Task: estimate the optB88-vdW//rev-vdW-DF2 result for the reaction Rh(cod)* + O* → Rh* + cyclo[CH(O)CH2CH2CHCHCH2CH2CH]* on Rh(111) (cod: 1,5-cyclooctadiene) (remark: this method puts whole depositions too far uphill).
Answer: reaction energy relative to isolated adsorbed species, without coadsorbate interactions 1.55 eV

Task: estimate the rev-vdW-DF2 result for AlClF(a) → AlCl(a) + F(a) on RhAl(110)-Al/Rh (remark: this method puts whole depositions too far uphill).
Answer: reaction energy relative to isolated adsorbed species, without coadsorbate interactions 0.66 eV

Q: What does RPBE//r²SCAN+rVV10 give for the etch step *AlI + *I → AlI2(g) (the Al is an adatom, and takes I from the terrace) on Al(111) with 0.9 I per nm² on its terrace (1.10 nm² cell) (remark: not checked against measurements; the open-shell product is less sure)?
A: The net reaction energy after product desorption is 1.41 eV and the product desorption energy is 1.63 eV.

Task: estimate the optB88-vdW//rev-vdW-DF2 result for the fragmentation of adsorbed CH3NH into CH3 and NH adspecies on Si-terminated TiSi2(111), Strukturbericht C54 (remark: not checked against measurements).
Answer: reaction energy relative to isolated adsorbed species, without coadsorbate interactions -0.29 eV

Q: What does optB88-vdW//rev-vdW-DF2 give for TiH(NH2)Cl(a) → TiH(NH2)(a) + Cl(a) on TiN(100)-N/Ti (remark: this method puts whole depositions too far uphill)?
A: The reaction energy relative to isolated adsorbed species, without coadsorbate interactions is 1.05 eV.

Q: What does rev-vdW-DF2 give for the step in which adsorbed CH2C and adsorbed O react to give adsorbed CHC and adsorbed OH on Cu(111) (remark: not checked against measurements)?
A: The reaction energy relative to isolated adsorbed species, without coadsorbate interactions is -0.23 eV.

Q: What does r²SCAN+rVV10//rev-vdW-DF2 give for AlHCl2(a) → AlHCl(a) + Cl(a) on Al3Sc(111)-Al/Sc (remark: this method puts whole depositions too far uphill)?
A: The reaction energy relative to isolated adsorbed species, without coadsorbate interactions is -0.33 eV.

Q: What does rev-vdW-DF2 give for the reaction RuF* → Ru* + F* on Ru/Si-terminated CsCl-type RuSi(110) (remark: this method puts whole depositions too far uphill)?
A: The reaction energy relative to isolated adsorbed species, without coadsorbate interactions is 0.17 eV.

Q: What does optB88-vdW//rev-vdW-DF2 give for cyclo[C(CHC)CHCHCHCH]* + * → cyclo[C(CC)CHCHCHCH]* + H* over Mo(110) (remark: not checked against measurements)?
A: The reaction energy relative to isolated adsorbed species, without coadsorbate interactions is -0.15 eV.

Q: What does ωB97M-V//r²SCAN+rVV10 give for the reaction [C4H12NSi]* + Hf(NMe2)4 → NMe2* + [C4H12NSi]Hf(NMe2)3* (Hf(NMe2)4 = tetrakis(dimethylamido)hafnium) at a full inhibitor layer of (dimethylamino)trimethylsilane (bound by SiMe3(NMe2) → SiC4H12N* + CH3*; 0.9 per nm²) on clean amorphous Al2O3 (1.11 nm² cell) (remark: not checked against measurements; one patch of a glass that a learned potential made)?
A: The final-state energy with products adsorbed, relative to reactants at infinite separation is -1.32 eV.

Task: estimate the optB88-vdW//r²SCAN+rVV10 result for the reaction Ru(dmbd)(CO)3 → Ru(dmbd)(CO)2* + CO* (Ru(dmbd)(CO)3 = tricarbonyl(2,3-dimethylbutadiene)ruthenium) at a full inhibitor layer of bis(dimethylamino)dimethylsilane (bound by SiMe2(NMe2)2 → SiC6H17N2* + ½ H2; 1.9 per nm²) on Ru(0001) (clean surface) (1.57 nm² cell) (remark: not checked against measurements; the inhibitors move aside, over an unknown barrier).
Answer: final-state energy with products adsorbed, relative to reactants at infinite separation -1.74 eV

Task: estimate the HSE06-D3(BJ)//r²SCAN+rVV10 result for the reaction N-H* + HfCpCl3 → N-HfCl3* + CpH (HfCpCl3 = trichloro(cyclopentadienyl)hafnium) on amorphous Si3N4 surface with 4.3 NH2 nm⁻² and 4.3 NH nm⁻² (1.16 nm² cell) (remark: not checked against measurements; its edge-sharing tetrahedra may be unusually reactive; one patch of a glass that a learned potential made; the slab has a lower form).
Answer: final-state energy with products adsorbed, relative to reactants at infinite separation -1.09 eV, ΔE_rxn (separated reactants → separated products) -0.54 eV and desorption energy of the gaseous by-product 0.55 eV

Task: estimate the r²SCAN+rVV10//rev-vdW-DF2 result for the reaction cyclo[CH(SiI)CHCHCHCH]* → (Cp)* + SiI* on Si-terminated NiSi2(111) (remark: not checked against measurements).
Answer: reaction energy relative to isolated adsorbed species, without coadsorbate interactions 0.33 eV

Task: estimate the r²SCAN+rVV10//rev-vdW-DF2 result for CCCC(a) → 2 C2(a) over the Al/Co-terminated CoAl(110) facet (remark: not checked against measurements; the program warned about an electronic state; the slab's lower magnetic state isn't used).
Answer: reaction energy relative to isolated adsorbed species, without coadsorbate interactions 0.56 eV

Task: estimate the rev-vdW-DF2//r²SCAN+rVV10 result for the reaction In(CH3)3(g) → In(CH3)2* + CH3* (dissociative adsorption; In(CH3)2 goes to the As atom and CH3 to the Ga atom) at the two atoms of one dimer (bare Ga and bare As) on (001)-oriented GaAs with a clean c(4×4)α surface (the dimer is the middle one of its block, 1.28 nm² cell) (remark: not checked against measurements).
Answer: energy change on going from the separated reactants to the product -1.58 eV

Q: What does PBE0-D3(BJ) on r²SCAN+rVV10 geometries give for the reaction Si-Si + HF → Si-F + H-Si of one molecule with one Si-Si bond in Si-rich a-SiN:H with 13 at.% H (Si52N56H16 model) (at one 2.33 Å bond picked as typical, with the attacked Si bonded to 3 N and 1 Si, and the leaving Si to 2 N and 2 Si at angles of 102°, 111° and 134° to the bond) (remark: the same calculation in r2SCAN+rVV10 missed its lab check on reaction energies; the glass is a bond-switching model)?
A: The reaction energy relative to the gas-phase molecule and the pristine glass (negative = exothermic) is -1.01 eV.

Task: estimate the rev-vdW-DF2 result for H2* → 2 H* on B-precovered Ir(111) (23.3 B/nm²) (1.03 nm² cell) (remark: not checked against measurements; the search may have missed a lower arrangement of the layer).
Answer: reaction energy relative to isolated adsorbed species, without coadsorbate interactions -1.42 eV

Task: estimate the PBE0-D3(BJ) on r²SCAN+rVV10 geometries result for the reaction Si-O + H2O → Si-OH + H-O of one molecule with one Si-O bond in a-SiOₓ (x = 1.75, Si40O70 model) (at one 1.62 Å bond picked as typical, with the attacked Si bonded to 4 O, and the leaving O to 2 Si at an angle of 127° to the bond) (remark: the same calculation in r2SCAN+rVV10 missed its lab check on reaction energies; the glass is a bond-switching model).
Answer: reaction energy relative to the gas-phase molecule and the pristine glass (negative = exothermic) 0.66 eV

Q: What does optB88-vdW//rev-vdW-DF2 give for the SiF3* → SiF2* + F* step on the Ni-terminated δ-Ni2Si(100) slab (axes b < a < c) (remark: not checked against measurements)?
A: The reaction energy relative to isolated adsorbed species, without coadsorbate interactions is 0.64 eV.

Q: What does r²SCAN+rVV10//rev-vdW-DF2 give for CH3CCH(a) → CH3CC(a) + H(a) on NiAl(110)-Al/Ni (remark: not checked against measurements)?
A: The reaction energy relative to isolated adsorbed species, without coadsorbate interactions is 0.33 eV.

Q: What does r²SCAN+rVV10 give for the reaction Hacac → acac* + H* (by O-H scission; Hacac = acetylacetone (enol)) on W(110) (clean surface) (1.13 nm² cell) (remark: not checked against measurements)?
A: The final-state energy with products adsorbed, relative to reactants at infinite separation is -4.42 eV.

Q: What does rev-vdW-DF2 give for the reaction Ru(chd)(CO)2* → Ru(CO)2* + chd* on Al-terminated RuAl(100) (chd: 1,3-cyclohexadiene) (remark: this method puts whole depositions too far uphill)?
A: The reaction energy relative to isolated adsorbed species, without coadsorbate interactions is -0.31 eV.

Q: What does rev-vdW-DF2 give for the surface reaction CH3CH(CH3)N_ads → CH3C(CH3)N_ads + H_ads on single-crystal Ni(111) (remark: not checked against measurements)?
A: The reaction energy relative to isolated adsorbed species, without coadsorbate interactions is -0.07 eV.

Q: What does rev-vdW-DF2 on r²SCAN+rVV10 geometries give for the reaction Ta-O + H2 → Ta-H + H-O of one molecule with one Ta-O bond in Ta2O5 in the amorphous state (mean over 3 typical bonds) (remark: the same calculation in r2SCAN+rVV10 missed its lab check on reaction energies; a learned potential made the glass; the search is unsure in glasses with a metal; reducing the cations instead may be far more favourable; at some sites the attacked bond doesn't fully break)?
A: The reaction energy relative to the gas-phase molecule and the pristine glass (negative = exothermic) is 1.31 eV.